Computed values

formula  symmetry  system  theory  remark  result
gas-phase reaction SnH3(SH) → SnH2 + H2S  -  -  PBE0-D3(BJ)  not checked against measurements  enthalpy of reaction at 298 K 136.9 kJ mol⁻¹; entropy change of the reaction at 298 K and 1 bar 134 J/(mol K)
a free-standing (0001) film of 4 cation layers cut from wurtzite (P63mc) ZnO  -  2×2 cell, with 2 × (OH⁻ added on the positive face and H⁺ added on the negative face) per 36 Å² cell  r²SCAN+rVV10  not checked against measurements; sensitive to the arrangement of H  E_vac(P+ face) − E_vac(P− face) -0.74 eV
amorphous In-Ga-Zn oxide (In:Ga:Zn = 2:1:1)  -  O atom (neighbours Zn at 1.93 Å (which has 4 O), In at 2.13 Å (5 O), In at 2.22 Å (6 O), In at 2.61 Å (5 O); 2.62 Å from the defect) at an O vacancy (charge +1; the missing O was bonded to 2 In and 2 Zn; nearest metals Zn at 1.8 Å, Zn at 1.9 Å, In at 2.0 Å, In at 2.4 Å and Ga at 3.7 Å)  DFT-r2SCAN  not checked against measurements; a learned potential made the glass; it may ionize in a larger cell; this form is never the stable one in HSE06  oxygen-17 isotropic hyperfine coupling (HFC) -89.0 MHz; principal value of A(¹⁷O) with the smallest magnitude -77.0 MHz; intermediate-magnitude ¹⁷O A-tensor principal component -78.0 MHz; largest-magnitude ¹⁷O A-tensor principal component -111 MHz
interstitial Co inside the layer in free-standing monolayer 2H-WS2  -  -  rev-vdW-DF2  the same atoms are lower as another defect; such values missed their lab check  (2+/+) thermodynamic transition level above the valence band edge -0.69 eV; (2+/+) thermodynamic transition level below the conduction band edge 2.55 eV; (+2/+1) transition level referenced to vacuum -6.62 eV; (+/0) thermodynamic transition level above the valence band edge 0.21 eV; (+/0) thermodynamic transition level below the conduction band edge 1.65 eV; (+1/0) transition level referenced to vacuum -5.72 eV
180° domain wall on the (10-10) plane in wurtzite Al0.250In0.750N  -  IDB* boundary (zigzag), random-alloy model with 216 sites, one configuration only  LDA on r²SCAN+rVV10 geometries  not checked against measurements  wall energy 240 mJ/m²; mean domain-wall motion barrier (rigid planar wall, one step) 453 mJ/m²
third intermediate in the aqueous cleavage of the Ge-N bond of Ge(OH)3-NH2 (a cluster model of the oxidised surface of a nitride of Ge) by H2O2 (keeping its O-O bond)  -  3 further explicit waters, etchant at 1 mol/L, associative path; at this point: adduct  ωB97M-V/SMD//B3LYP-D4  -  Wiberg bond order (WBO) of the germanium–nitrogen bond to the leaving group 0.46; IAO charge on the central Ge atom 1.65 e; leaving-nitrogen IAO charge -0.74 e
first transition state in the aqueous cleavage of the Si-N bond of Si(NH2)2(OH)-N(SiH3)2 (a cluster model of silicon nitride) by F⁻  -  3 further explicit waters, etchant at 1 mol/L, associative path; at this point: Si-F forms  B3LYP-D4/C-PCM  -  internuclear distance of the scissile Si–N bond to the leaving group 1.789 Å; absolute value of the imaginary frequency 132 cm^-1; incipient Si–F bond length 2.215 Å; angle θ between the incipient bond and the bond to the leaving group (LG) 178 °
(0001) surface of α (corundum, R-3c) Al2O3  -  with water at a chemical potential of -1.0 eV from a free molecule's energy at 0 K, lowest termination found  r²SCAN+rVV10  this method missed its lab check  surface energy 1.40 J/m²
aqueous-phase Si–O bond scission in the SiO2 model cluster Si(OSiH3)(OH)2-OSiH3 by H2O with the assistance of H2PO4⁻  -  3 added explicit waters, c(etchant) = 1 mol/L, along the associative path  ωB97M-V/SMD//B3LYP-D4  this method missed its lab check  ΔG of the reactant complex vs. separated reactants (25 °C) 11.1 kJ mol⁻¹; relative Gibbs energy of TS1 (Si-O formation, 25 °C, separated reactants taken as zero) 57.4 kJ mol⁻¹; free-energy difference at 25 °C (first intermediate, an adduct, minus separated reactants) 47.1 kJ mol⁻¹; ΔG of the second intermediate vs. separated reactants (adduct, 25 °C) 55.7 kJ mol⁻¹; ΔG(TS3, Si–O cleavage + H transfer) vs. separated reactants at 25 °C 61.5 kJ mol⁻¹; relative free energy of the product complex (PC) at 25 °C, with the sum of the isolated reactants set to zero 26.5 kJ mol⁻¹
amorphous mixed oxide of indium, gallium and zinc in the atomic proportions 2:1:2  -  Zn atom (bonded to 4 O; 3.87 Å from the defect) at an O vacancy holding one H (charge -1; as H on metal; the missing O was bonded to 2 Ga and 1 Zn; nearest metals Zn at 1.7 Å, Ga at 1.8 Å, Ga at 2.6 Å, Zn at 2.9 Å and In at 3.2 Å)  DFT-r2SCAN  not checked against measurements; a learned potential made the glass; it may ionize in a larger cell; metals trap two of the electrons, and in HSE06 such forms are almost never as stable as charge +1; includes a lasting rearrangement of the glass; without the cell's charged background, about 0.2 eV higher per unit of positive charge; with the core hole its sign may differ  ΔEB(Zn 1s, initial state) with respect to the pristine-film Zn average 0.17 eV; initial-state Zn 1s core-level shift (CLS) from the same atom's binding energy in the pristine structure 0.06 eV
polar orthorhombic (Pca21) ZrO2  -  (001) layer strained biaxially by 0%, no domain walls, long axis as 1 and polarization direction as 3, fluorite taken as the nonpolar reference  DFT-r2SCAN  not checked against measurements  piezoelectric modulus d33,f of a laterally clamped film along the surface normal -3.91 pm/V
amorphous SiO2 surface carrying 4.1 × 10¹⁴ OH/cm²  -  band of the O-H stretch of hydrogen-bonded OH bonded to Si (the lower in wavenumber of 2 such; one mode per cell) at the reacting site after the step O-H* + SiMe3Cl → O-SiMe3* + HCl, cell area 1.5 nm²  DFT-PBEsol  one small patch, and a learned potential made the glass; the product may have lower forms  average length of the stretching bonds 1.001 Å
amorphous SiCN:H dielectric whose H atomic fraction is 39% (represented by Si36N22C28H54)  -  reaction Si-H + CH3OH → Si-OCH3 + H2 of one molecule with one Si-H bond, at one 1.49 Å bond picked for a low product, with the attacked Si bonded to 1 H, 1 N and 2 C, and the leaving H to 1 Si  rev-vdW-DF2 on r²SCAN+rVV10 geometries  not checked against measurements; the glass is a bond-switching model  reactant complex energy with respect to the isolated molecule and the empty glass -0.53 eV
α-TeO2  P41212  interstitial W  DFT-r2SCAN  this charge state isn't settled  W–O nearest-neighbour bond length for charge +5 1.78 Å; W–O nearest-neighbour bond length for charge +4 1.77 Å; W–O nearest-neighbour bond length for charge +3 1.80 Å; W–O nearest-neighbour bond length for charge 0 1.82 Å
Ir(111) slab with a p(2×2) array of O adatoms in threefold fcc positions (¼ monolayer)  -  surface Ir atom (bonded to 9 Ir, and to S of the adsorbate; 1.2 Å below the adsorbate-free surface's top heavy atom) beside intact adsorbed COS, at a coverage of 0.98/nm²  RPBE ΔSCF on r²SCAN+rVV10 geometries  its lab check passed, but had no case like this; at best metastable, as a reacted form is lower  binding energy Eb of the iridium 4f7/2 level with respect to the Fermi energy after calibration to one experimental line 60.48 eV; XPS chemical shift of Ir 4f7/2 from the substrate component -0.33 eV
Co at the coincidence interface of Rh(111) with N-terminated TiN(111)  -  one solute atom per 1.00 nm², matched at 16:13 surface cells, rotated by 13.9°, TiN strained by -0.4% and -0.4%  RPBE  the same calculation in r2SCAN missed its lab check; an idealized interface, with no sites tried inside the TiN  Rice-Wang embrittlement energy per solute atom, signed negative for embrittlers and positive for cohesion enhancers, solute ending up on the Rh fracture surface 0.09 eV